First-principles data

## one HF molecule on free-standing graphene with a six-atom hole (one ring) whose 6 rim atoms are replaced by O
rev-vdW-DF2 on r2SCAN+rVV10 geometries results
remark: r2SCAN+rVV10 missed its lab check on the few such cases measured
physisorption energy (negative if bound): -0.265 eV

## Si(100)-(2×1) with one F on each dimer atom, with adsorbed AlMe2Cl, undissociated, 0.85 molecules/nm²
RPBE-D3//r2SCAN+rVV10 results
remark: not checked against measurements; at best metastable, as a reacted form is lower in r2SCAN+rVV10
ΔE$_{ads}$ relative to ½ [Al(CH3)2Cl]2(g): 0.04 eV

## AlMe2Cl adsorbed on α-cristobalite SiO2(101) with 4.9 F per nm², undissociated, 0.61 molecules/nm²
RPBE-D3//r2SCAN+rVV10 results
remark: not checked against measurements
ΔE$_{ads}$ relative to ½ [Al(CH3)2Cl]2(g): 0.13 eV

## H-covered GaN(0001)-2×2 with N adatoms, reaction GaCl(g) → GaCl* (adsorption of a growth species), 1.05 nm² cell
ωB97M-V//r2SCAN+rVV10 results
remark: not checked against measurements; a bond of the slab itself opens
ΔE$_{ads}$ (negative when energetically favorable): -1.63 eV

## single CH$_{4}$ molecule on a free-standing nanoporous h-BN monolayer (one N and its three nearest neighbours removed, 6 pore-edge atoms substituted by O)
rev-vdW-DF2 on r2SCAN+rVV10 geometries results
remark: r2SCAN+rVV10 missed its lab check on the few such cases measured
physisorption energy (negative if bound): -0.145 eV

## AlMe2Cl adsorbed on hydroxylated monoclinic ZrO2(-111), with 4.5 bridging OH per nm², coverage 0.75 per nm², intact
r2SCAN+rVV10 results
remark: not checked against measurements; partly dissociated, with a bond stretched by over 18%; a bond of the surface opens
ΔE$_{ads}$ relative to ½ [Al(CH3)2Cl]2(g): -2.12 eV

## one H2 molecule on free-standing pristine monolayer 1H-TaS2
rev-vdW-DF2 results
remark: r2SCAN+rVV10 missed its lab check on the few such cases measured; the molecule can also react with the sheet
physisorption energy (negative if bound): -0.050 eV

## AlMe2Cl adsorbed on AlN(10-10), with one F on each top Al and one H on each top N, undissociated, 1.08 molecules/nm²
RPBE-D3//r2SCAN+rVV10 results
remark: not checked against measurements
ΔE$_{ads}$ relative to ½ [Al(CH3)2Cl]2(g): -0.34 eV

## AlMe3 adsorbed on bare Cu(110), undissociated, 0.93 molecules/nm²
vdW-DF2 results
remark: the same calculation in r2SCAN+rVV10 missed its lab check
ΔE$_{ads}$ relative to ½ Al2(CH3)6(g): -0.26 eV

## BH$_{3}$ on an initially clean (010) face of NiSi, orthorhombic Pnma cell, shortest axis b, undissociated, 0.89 molecules/nm²
vdW-DF2 results
remark: not checked against measurements; the thin slab distorts; the surface is metastable, as it has a lower form
E$_{ad}$ referenced to 0.5 B$_{2}$H$_{6}$: -0.09 eV

## AlMe2Cl adsorbed on bare NiO(100), coverage 0.73 per nm², intact
r2SCAN+rVV10 results
remark: not checked against measurements; no Hubbard U
ΔE$_{ads}$ relative to ½ [Al(CH3)2Cl]2(g): -1.87 eV

## AlMe2Cl adsorbed on amorphous InGaZnO4 with 6.9 OH per nm², coverage 0.86 per nm², intact
r2SCAN+rVV10 results
remark: not checked against measurements; one small patch, and a learned potential made the glass; the surface is metastable, as it has a lower form; a bond of the surface opens
ΔE$_{ads}$ relative to ½ [Al(CH3)2Cl]2(g): -1.60 eV